gaseous Zr(SiCl3)Cl3, name: trichloro(trichlorosilyl)zirconium by ωB97M-V without VV10//ωB97X-D3(BJ) (remark: not checked against measurements) => static isotropic electronic polarizability α_iso 22.8 Å3
gas-phase dissociation W(NtBu)2(NMe2)2⁺ → W(NtBu)2(NMe2)⁺ + NMe2 by ωB97M-V//ωB97X-D3(BJ) (remark: not checked against measurements) => dissociation energy D_0 3.13 eV
Ag (Fm-3m), isolated [100] nanowire with a diameter of 0.57 nm, made, 6-atom repeat unit by RPBE on rescaled r²SCAN geometries => density of states at the Fermi level 0.270 states/(eV atom)
MoP (P-6m2) by RPBE on rescaled r²SCAN geometries (remark: not checked against measurements) => bulk ballistic conductance per unit area along [1-100] at room temperature 0.597 ×10¹⁵ S/m²
one Cd atom on a free-standing pristine HfSe2 monolayer with the octahedral 1T structure, adsorption geometry, 48-atom sheet under periodic boundary conditions by r²SCAN+rVV10 => E_HOMO − E_vac (atom side) -5.54 eV, E_LUMO vs. vacuum level on the side with the atom -4.93 eV
cubic In2O3, Be–vacancy pair moving on the In sublattice, path: the lowest for long-range travel, charge -4 by r²SCAN (remark: the pair may not be bound; a rival form or path lies close; not checked against measurements) => lowest principal value of the elastic dipole difference, saddle point minus orientation-averaged ground state (positive = expansive) -4.4 eV, intermediate principal value of the saddle-point elastic dipole tensor relative to the orientation-averaged ground state (positive = expansive) -1.4 eV, max. principal value of the migration dipole tensor, transition state minus orientational average of the ground state (> 0 for expansion) 8.7 eV
the reaction Ni(Me-amd)2* + H* → Ni(Me-amd)* + HMe-amd* on Ni-terminated δ-Ni2Si(100) (axes b < a < c), HMe-amd: N,N'-dimethylacetamidine, Me-amd: N,N'-dimethylacetamidinate by r²SCAN+rVV10//rev-vdW-DF2 (remark: the same calculation in rev-vdW-DF2 missed its lab check; the saddle is only one stage's, and another may be higher; the barrier may be far too high, as the path may not begin at the reactant's lowest pose; DFT didn't follow the whole path) => E_act vs. separately adsorbed reactants 0.89 eV
a-InGaZnO4 (low density, 5.24 g/cc), In atom (bonded to 5 O at 2.06 to 2.27 Å), quenched sample no. 8, free of defects by r²SCAN with semicore states (remark: such values missed their lab check, which had only other elements; a learned potential made the glass) => C_Q(¹¹⁵In) -198 MHz
polar o-Hf0.5Zr0.5O2 co-doped on the cation sublattice with Ga (6.25%) and Ta (6.25%), zero stress, one Hf14Zr14Ga2Ta2O64 SQS supercell, coherent switching path through the t-phase by DFT-LDA (remark: the same calculation in r2SCAN+rVV10 missed its lab check; real films switch at far lower fields) => E_c,int from the path's maximum slope, forward direction 10.2 MV/cm, homogeneous-switching coercive field from the path's steepest slope, backward 10.9 MV/cm
Al3Sc (Pm-3m), Sb-on-Al substitution by PBEsol + defect scattering theory (remark: not checked against measurements) => dρ_0/dc (c → 0) 2.87 μΩ cm per at.%
gas-phase dissociative electron attachment e⁻ + InMe2(SiCl3) → InMe(SiCl3)⁻ + CH3 by r²SCAN-D4//ωB97X-D3(BJ) (remark: not checked against measurements) => thermochemical onset at 0 K 0.04 eV
hydroxylated m-ZrO2(001) (7.5 bridging OH nm⁻²), reaction O-Hf(NEtMe)3* + H2O → O-Hf(NEtMe)2(OH)* + HNEtMe (co-reactant's ligand exchange; following O-H* + Hf(NEtMe)4 → O-Hf(NEtMe)3* + HNEtMe; the grafted Hf is bonded to two O and one OH of the surface), surface cell area 1.07 nm² by transition-state theory on ωB97M-V//r²SCAN+rVV10 (remark: r2SCAN+rVV10 missed its lab check on barriers; a higher saddle may lie on the way; the barrier may be largely the molecule's release from another site) => log10 of the rate constant in s⁻¹ from the adsorbed state at 400 °C 6.3
SiO2 (amorphous, surface OH: 4.1 nm⁻²), band of the Si-O stretch of OH bonded to Si (mixed with the bend of OH bonded to Si; one mode per cell) at the reacting site after the step O-H* + Si(nPr)Cl3 → O-Si(nPr)Cl2* + HCl, 1.5 nm² supercell by GGA-PBEsol (remark: such values missed their lab check in r2SCAN+rVV10; one small patch, and a learned potential made the glass; the product may have lower forms) => harm. freq. 899 1/cm
clean Mo(110), reaction Mo(CO)6 → Mo(CO)5* + CO* at a full inhibitor layer of 1,3-dimethylimidazol-2-ylidene (bound by IMe → C5H7N2* + ½ H2; 2.6 per nm²), less one molecule per cell,, 1.54 nm² slab cell, gas phase at 10 Pa by transition-state theory on r²SCAN+rVV10 (remark: not checked against measurements; from a constrained structure, not a true saddle; with estimated vibrations) => log10 of the net turnover frequency in s⁻¹ at 150 °C, neglecting competing reactions 4.2, log10 of the net turnover frequency in s⁻¹ at 250 °C, neglecting competing reactions 4.2, log10 of the net turnover frequency in s⁻¹ at 350 °C, neglecting competing reactions 4.1
rhombohedral YOF (R-3m), P on F's site by G0W0@r²SCAN + r²SCAN relaxation energies (remark: an unsure finite-size correction; the host's gap may be too narrow; not converged with the cell's size; not checked against measurements) => (+6/+4) level relative to the valence band maximum 2.48 eV, (+4/+2) level relative to the valence band maximum 3.67 eV
B- and P-doped silica glass with B:P:Si = 3:2:14 (simulated as Si28B6P4O75), reaction B-O + H2 → B-H + H-O of one molecule with one B-O bond, at one 1.35 Å bond picked for a low transition state, with the attacked B bonded to 3 O, and the leaving O to 1 B and 1 Si at an angle of 134° to the bond, in the product by r²SCAN+rVV10 (remark: the glass is a bond-switching model; the attacked bond doesn't fully break) => attacked-B Bader charge 2.28 e, atoms-in-molecules (AIM) net charge of the leaving oxygen -1.54 e, QTAIM charge of the molecule's attacking H atom -0.65 e, Bader charge q(H) of the transferred atom 0.69 e